Computed values

compound & space group & method & vibrational free energy at 50 K [meV/atom] & vibrational free energy at 100 K [meV/atom] & vibrational free energy at 200 K [meV/atom] & vibrational free energy at 298 K [meV/atom] & vibrational free energy at 600 K [meV/atom] & vibrational free energy at 1000 K [meV/atom] \\
\hline
cubic Li2CuSb & F-43m, cubic & r2SCAN meta-GGA & 38 & 34 & 17 & -10 & -135 & -359 \\
rhombohedral Rb3KTl4Cl8 & R-3m, rhombohedral & r2SCAN+rVV10 & 14 & 4 & -31 & -78 & -266 & -575 \\
triclinic WO3 & - & r2SCAN meta-GGA & 75 & 74 & 65 & 49 & -35 & -199 \\
monoclinic CrF4 & C2/c, monoclinic & r2SCAN+U+rVV10 & 64 & 62 & 52 & 34 & -57 & -233 \\
rhombohedral BiInS2 & R-3m, rhombohedral & r2SCAN+rVV10 & 20 & 12 & -16 & -56 & -224 & -506 \\
monoclinic KAlF4 & P2_1/m, monoclinic & r2SCAN meta-GGA & 58 & 56 & 45 & 26 & -69 & -253 \\
zinc-blende GaSb & F-43m & r2SCAN+rVV10 & 26 & 21 & -2 & -36 & -183 & -439 \\
CsAgBr2 & P4/nmm & r2SCAN+rVV10 & 11 & -1 & -40 & -92 & -294 & -622 \\
CsNaS & P4/nmm & r2SCAN+rVV10 & 23 & 17 & -8 & -45 & -202 & -469 \\
orthorhombic HgCd2Te2Se & Cmc2_1, orthorhombic & r2SCAN+rVV10 & 16 & 7 & -27 & -72 & -254 & -556 \\
orthorhombic HfSnS3 & Pnma, orthorhombic & r2SCAN+rVV10 & 34 & 30 & 10 & -20 & -153 & -389 \\
Heusler Pd2ZrIn & - & r2SCAN meta-GGA & 20 & 13 & -15 & -54 & -218 & -497 \\
orthorhombic CdP2 & Pna2_1, orthorhombic & r2SCAN meta-GGA & 43 & 39 & 23 & -3 & -124 & -341 \\
Zr2CS MAX phase & - & r2SCAN meta-GGA & 56 & 55 & 46 & 28 & -64 & -243 \\
orthorhombic Y3C & Immm, orthorhombic & r2SCAN+rVV10 & 34 & 31 & 12 & -17 & -147 & -379 \\
rhombohedral Sr3YFeO6 & R-3c, rhombohedral & r2SCAN+U & 51 & 49 & 38 & 18 & -83 & -273 \\
triclinic InPO4·H2O & P-1, triclinic & r2SCAN meta-GGA & 136 & 135 & 128 & 116 & 49 & -86 \\
orthorhombic GaSnON & Pca2_1, orthorhombic & r2SCAN+rVV10 & 63 & 61 & 50 & 31 & -63 & -243 \\
Cu2GeTe3 & Imm2 & r2SCAN+rVV10 & 23 & 17 & -8 & -45 & -201 & -468 \\
trigonal MgTa2O6 & P321, trigonal & r2SCAN meta-GGA & 73 & 72 & 64 & 50 & -28 & -186 \\
orthorhombic CoNi2 & Immm, orthorhombic & r2SCAN meta-GGA & 39 & 37 & 25 & 2 & -110 & -317 \\
triclinic DyCoSn2 & P-1, triclinic & r2SCAN meta-GGA & 23 & 17 & -8 & -45 & -201 & -468 \\
GdY3V4O16 & C222 & r2SCAN meta-GGA & 72 & 70 & 61 & 45 & -41 & -209 \\
LaCrAsO & P4/nmm & r2SCAN meta-GGA & 38 & 35 & 18 & -9 & -133 & -355 \\
monoclinic KMn(CN)3 & P2_1/c, monoclinic & r2SCAN meta-GGA & 93 & 91 & 78 & 59 & -36 & -213 \\
Na4P2S6 & C2/m & r2SCAN meta-GGA & 43 & 40 & 24 & -2 & -121 & -337 \\
YFe2Si2 & I4/mmm & r2SCAN meta-GGA & 44 & 43 & 30 & 9 & -98 & -299 \\
hexagonal Ti5P3 & P6_3/mcm, hexagonal & r2SCAN meta-GGA & 48 & 47 & 37 & 18 & -82 & -271 \\
cuprostibite (Cu2Sb) & - & r2SCAN meta-GGA & 22 & 17 & -8 & -44 & -199 & -465 \\
Tl2SbF5 & Cmcm & r2SCAN+rVV10 & 31 & 24 & -1 & -37 & -189 & -448 \\
monoclinic LiSmP4O12 & C2/c, monoclinic & r2SCAN meta-GGA & 98 & 97 & 90 & 77 & 7 & -136 \\
rhombohedral Bi2Ge3Te6 & R3m, rhombohedral & r2SCAN+rVV10 & 16 & 8 & -24 & -67 & -245 & -541 \\